Computed values

crystal & space group & system & functional & remark & result \\
\hline
tetragonal Rh3Si & I4/mcm & - & DFT-LDA & - & electronic density of states near the Fermi level (within about 0.2 eV) 0.863 states/eV per atom \\
Ta4Pt5Zn & P4/mmm & (101) surface, 11.1 Å film & GAM & - & electronic density of states near the Fermi level (within about 0.2 eV) 0.715 states/eV per atom \\
CoAl2TeO8 & Cmmm & (100) surface, 9.2 Å film & GGA-PBEsol & - & electronic density of states near the Fermi level (within about 0.2 eV) 0.405 states/eV per atom; spin polarization around the Fermi energy -6.63 %; max. atomic spin moment m_s 1.241 Bohr magnetons \\
tetragonal NbFe4Pt5 & P4/mmm & - & MGGAC & - & electronic density of states near the Fermi level (within about 0.2 eV) 0.656 states/eV per atom; spin polarization around the Fermi energy -40.36 %; max. atomic spin moment m_s 3.313 Bohr magnetons \\
rhombohedral SrNiAl2 & R3m & (11-20) slab, thickness t = 8.4 Å & GGA-PBEsol & doubtful & electronic density of states near the Fermi level (within about 0.2 eV) 0.629 states/eV per atom \\
tetragonal IrAu8 & I4/mmm & (110) slab, thickness t = 6.1 Å & GGA-PBEsol & - & electronic density of states near the Fermi level (within about 0.2 eV) 0.646 states/eV per atom \\
TaCo2Ni & R-3m & (0001) surface, 12.3 Å film & HSE & - & electronic density of states near the Fermi level (within about 0.2 eV) 0.227 states/eV per atom; spin polarization around the Fermi energy 6.26 %; max. atomic spin moment m_s 1.482 Bohr magnetons \\
LaCo2Zn5 & - & (010)-oriented film, thickness ≈ 7 Å, indices referred to the ordered cell, Cd substituted for the outermost Zn & TM & - & electronic density of states near the Fermi level (within about 0.2 eV) 0.635 states/eV per atom \\
trigonal Pd2NiTe6 & P-31m & - & SOGGA & doubtful & electronic density of states near the Fermi level (within about 0.2 eV) 0.427 states/eV per atom \\
tetragonal V3Cr2Ru & P4/mmm & (101) slab, thickness t = 11.0 Å & GGA-PBEsol & - & electronic density of states near the Fermi level (within about 0.2 eV) 0.960 states/eV per atom \\
tetragonal LaYSbO2 & I4mm & (100) slab, thickness t = 3.9 Å & r²SCAN & - & electronic density of states near the Fermi level (within about 0.2 eV) 0.395 states/eV per atom \\
HfNbTi3C5 & I4mm & - & r²SCAN & - & electronic density of states near the Fermi level (within about 0.2 eV) 0.210 states/eV per atom \\
MgCoGe & P4/nmm & - & r2SCAN+rVV10 & - & electronic density of states near the Fermi level (within about 0.2 eV) 0.470 states/eV per atom \\
Zn2In3 & P4/mbm & (100) surface, 7.2 Å film & r²SCAN & - & electronic density of states near the Fermi level (within about 0.2 eV) 0.329 states/eV per atom \\
orthorhombic ScPtGaAl & Cmc21 & (110) slab, thickness t = 11.5 Å & HISS & - & electronic density of states near the Fermi level (within about 0.2 eV) 0.376 states/eV per atom \\
monoclinic W2Co3Pt4 & C2/m & (100) slab, thickness t = 12.1 Å & GGA-PBEsol & - & electronic density of states near the Fermi level (within about 0.2 eV) 0.967 states/eV per atom; spin polarization around the Fermi energy -34.46 %; max. atomic spin moment m_s 1.746 Bohr magnetons \\
orthorhombic YScGe2 & Pmc21 & (010) slab, thickness t = 16.7 Å & HSE12 & - & electronic density of states near the Fermi level (within about 0.2 eV) 0.387 states/eV per atom \\
rhombohedral YZrP2 & R-3m & (10-10) slab, thickness t = 8.8 Å & r²SCAN & - & electronic density of states near the Fermi level (within about 0.2 eV) 0.458 states/eV per atom \\
Zn7Ga3 & P-1 & - & OFR2 & - & electronic density of states near the Fermi level (within about 0.2 eV) 0.276 states/eV per atom \\
tetragonal Ti2Mo & I4/mmm & (001) slab, thickness t = 18.9 Å & TM & - & electronic density of states near the Fermi level (within about 0.2 eV) 1.613 states/eV per atom \\
rhombohedral Au2AgZn & R-3m & (10-10) slab, thickness t = 8.4 Å & r²SCAN & doubtful: the cells may differ in a second way, such as a distortion that only some of them made, so their differences needn't come from the stated change & electronic density of states near the Fermi level (within about 0.2 eV) 0.263 states/eV per atom \\
tetragonal Co2AgAl3 & P4/mmm & (110) slab, thickness t = 8.0 Å & GGA-PBEsol & - & electronic density of states near the Fermi level (within about 0.2 eV) 0.559 states/eV per atom \\
Pd2AuZn & - & (110)-oriented film, t ≈ 9 Å, outermost Au atoms replaced with Mg & r²SCAN & - & electronic density of states near the Fermi level (within about 0.2 eV) 0.349 states/eV per atom \\
cubic Y2FeGa6 & Fm-3m & (111) slab, thickness t = 4.9 Å & GGA-PBEsol & - & electronic density of states near the Fermi level (within about 0.2 eV) 0.463 states/eV per atom; max. atomic spin moment m_s 1.994 Bohr magnetons \\
rhombohedral Ti2Mo5 & R-3m & (0001) slab, thickness t = 19.1 Å & GGA-PBEsol & - & electronic density of states near the Fermi level (within about 0.2 eV) 0.887 states/eV per atom \\
SrSc4Zn5 & - & (110)-oriented film, thickness ≈ 7 Å, indices referred to the ordered cell, Na substituted for the outermost Sr & GGA-PBEsol & - & electronic density of states near the Fermi level (within about 0.2 eV) 1.004 states/eV per atom \\
tetragonal Sc4RuAg3 & P4/mmm & (110) slab, thickness t = 11.5 Å & GGA-PBEsol & - & electronic density of states near the Fermi level (within about 0.2 eV) 0.901 states/eV per atom \\
Pt5In & - & (010)-oriented film, approx. thickness: 8 Å, orientation: {110} (parent cubic basis) & GGA-PBEsol & - & electronic density of states near the Fermi level (within about 0.2 eV) 1.242 states/eV per atom \\
orthorhombic Y3AlSe2 & Immm & (001) slab, thickness t = 19.0 Å & BLYP & - & electronic density of states near the Fermi level (within about 0.2 eV) 0.292 states/eV per atom \\
orthorhombic MnGaB & Cmmm & (110) slab, thickness t = 11.1 Å & HISS & - & electronic density of states near the Fermi level (within about 0.2 eV) 0.237 states/eV per atom; spin polarization around the Fermi energy -20.65 %; max. atomic spin moment m_s 3.457 Bohr magnetons \\
HfTi2Se6 & P-31m & sheet, 1 layer & DFT-LDA & - & electronic density of states near the Fermi level (within about 0.2 eV) 0.317 states/eV per atom \\
Zr4CSb2As & - & (11-20)-oriented film, t ≈ 7 Å, outermost Sb atoms replaced with P & r²SCAN & - & electronic density of states near the Fermi level (within about 0.2 eV) 0.629 states/eV per atom \\